Computed values

Crystal & Space group & System & Theory & Remark & Result \\
\hline
Al$_3$AgLi$_2$O$_6$ & C2/m, monoclinic & - & PBE & - & minimum first-shell coordination distance d$_{min}$ of Al 1.889 Å; longest Al–X distance (X = first-shell neighbor) 2.008 Å \\
Sc2InAl3N6 & Amm2 & -1% biaxial strain in the (001) plane & PBE & doubtful & minimum first-shell coordination distance d$_{min}$ of Al 2.009 Å; longest Al–X distance (X = first-shell neighbor) 2.311 Å \\
AlFeLa$_2$O$_6$ & C2/m, monoclinic & - & PBE & - & minimum first-shell coordination distance d$_{min}$ of Al 1.924 Å; longest Al–X distance (X = first-shell neighbor) 1.936 Å \\
Al$_6$TaNb & C2/m, monoclinic & - & PBE & - & minimum first-shell coordination distance d$_{min}$ of Al 2.723 Å; longest Al–X distance (X = first-shell neighbor) 2.892 Å \\
Al$_3$Ga$_3$N$_4$As$_2$ & Cm, monoclinic & - & PBE & - & minimum first-shell coordination distance d$_{min}$ of Al 2.025 Å; longest Al–X distance (X = first-shell neighbor) 2.072 Å \\
Ga3AlAs2Bi2 & Pm & - & PBE & - & minimum first-shell coordination distance d$_{min}$ of Al 2.573 Å; longest Al–X distance (X = first-shell neighbor) 2.789 Å \\
Al$_3$Ag & C2/m, monoclinic & - & PBEsol & - & minimum first-shell coordination distance d$_{min}$ of Al 2.737 Å; longest Al–X distance (X = first-shell neighbor) 2.921 Å \\
AlGaSb$_2$ & Cm, monoclinic & - & PBE & - & minimum first-shell coordination distance d$_{min}$ of Al 2.808 Å \\
In3Ga2AlSb6 & Cm & - & PBEsol & - & minimum first-shell coordination distance d$_{min}$ of Al 2.656 Å; longest Al–X distance (X = first-shell neighbor) 2.722 Å \\
AlGa & R-3m, rhombohedral & shear strain of +3% between the [1-100] and [0001] directions & PBE & doubtful & minimum first-shell coordination distance d$_{min}$ of Al 2.909 Å \\
FeAl$_3$La$_4$O$_{12}$ & Im-3m, cubic & biaxial ε$_∥$ = +1.2%, (001) plane & PBE & doubtful & minimum first-shell coordination distance d$_{min}$ of Al 1.878 Å; longest Al–X distance (X = first-shell neighbor) 1.934 Å; ε$_{zz}$ (z normal to the (001) plane) -1.026 % \\
AlIn$_3$Sc$_3$N$_7$ & Cm, monoclinic & - & r2SCAN & - & minimum first-shell coordination distance d$_{min}$ of Al 2.123 Å; longest Al–X distance (X = first-shell neighbor) 2.193 Å \\
AlGa$_2$ScN$_4$ & Pm, monoclinic & - & PBE & - & minimum first-shell coordination distance d$_{min}$ of Al 1.889 Å; longest Al–X distance (X = first-shell neighbor) 1.950 Å \\
Al$_3$In$_3$As$_2$Sb$_4$ & Cm, monoclinic & - & PBE & - & minimum first-shell coordination distance d$_{min}$ of Al 2.585 Å; longest Al–X distance (X = first-shell neighbor) 2.784 Å \\
SrCaAl4Si4 & P2/m & - & PBE & - & minimum first-shell coordination distance d$_{min}$ of Al 2.508 Å; longest Al–X distance (X = first-shell neighbor) 2.603 Å \\
In$_{4}$AlGaAs$_{2}$Sb$_{4}$ & Cm & - & PBEsol & - & minimum first-shell coordination distance d$_{min}$ of Al 2.541 Å; longest Al–X distance (X = first-shell neighbor) 2.663 Å \\
In$_{2}$GaAlSb$_{4}$ & Cm, monoclinic & - & PBE & - & minimum first-shell coordination distance d$_{min}$ of Al 2.693 Å; longest Al–X distance (X = first-shell neighbor) 2.728 Å \\
Al$_3$Cu$_3$Ru$_4$ & C2/m, monoclinic & - & r2SCAN & - & minimum first-shell coordination distance d$_{min}$ of Al 2.521 Å; longest Al–X distance (X = first-shell neighbor) 3.094 Å \\
AlScYN$_3$ & Cm, monoclinic & - & r2SCAN & - & minimum first-shell coordination distance d$_{min}$ of Al 2.098 Å; longest Al–X distance (X = first-shell neighbor) 2.250 Å \\
Al$_4$Fe$_2$Be$_5$ & C2/m, monoclinic & - & PBE & - & minimum first-shell coordination distance d$_{min}$ of Al 2.466 Å; longest Al–X distance (X = first-shell neighbor) 2.990 Å \\
Al$_2$Ga$_3$InN$_6$ & Pm, monoclinic & - & r2SCAN & - & minimum first-shell coordination distance d$_{min}$ of Al 1.884 Å; longest Al–X distance (X = first-shell neighbor) 1.935 Å \\
Al$_3$CuHf$_2$ & Cm, monoclinic & - & PBEsol & - & minimum first-shell coordination distance d$_{min}$ of Al 2.427 Å; longest Al–X distance (X = first-shell neighbor) 2.993 Å \\
Al$_4$AsSb$_3$ & Cm, monoclinic & - & PBEsol & - & minimum first-shell coordination distance d$_{min}$ of Al 2.475 Å; longest Al–X distance (X = first-shell neighbor) 2.697 Å \\
θ-Al$_2$O$_3$ & C2/m, monoclinic & - & PBEsol & - & minimum first-shell coordination distance d$_{min}$ of Al 1.762 Å; longest Al–X distance (X = first-shell neighbor) 2.000 Å \\
Al$_5$Cu$_3$AuAg & Cm, monoclinic & - & PBE & - & minimum first-shell coordination distance d$_{min}$ of Al 2.429 Å; longest Al–X distance (X = first-shell neighbor) 3.196 Å \\
Al$_2$NiCo & P2/m, monoclinic & - & PBEsol & - & minimum first-shell coordination distance d$_{min}$ of Al 2.479 Å; longest Al–X distance (X = first-shell neighbor) 2.695 Å \\
Al$_2$GaInO$_6$ & Cm, monoclinic & - & PBEsol & - & minimum first-shell coordination distance d$_{min}$ of Al 1.784 Å; longest Al–X distance (X = first-shell neighbor) 2.085 Å \\
Al$_4$GaInN$_6$ & Cm, monoclinic & - & PBEsol & - & minimum first-shell coordination distance d$_{min}$ of Al 1.859 Å; longest Al–X distance (X = first-shell neighbor) 1.964 Å \\
Al$_6$Cu$_4$CoRu & P2/m, monoclinic & - & PBEsol & - & minimum first-shell coordination distance d$_{min}$ of Al 2.370 Å; longest Al–X distance (X = first-shell neighbor) 3.167 Å \\
AlScGa$_4$N$_6$ & Cm, monoclinic & - & r2SCAN & - & minimum first-shell coordination distance d$_{min}$ of Al 1.872 Å; longest Al–X distance (X = first-shell neighbor) 1.935 Å \\
beta-AlGaO$_3$ & - & - & PBE & - & minimum first-shell coordination distance d$_{min}$ of Al 1.776 Å; longest Al–X distance (X = first-shell neighbor) 1.814 Å \\
Cu2Al2Se3Te & C2 & - & PBE & - & minimum first-shell coordination distance d$_{min}$ of Al 2.436 Å; longest Al–X distance (X = first-shell neighbor) 2.625 Å \\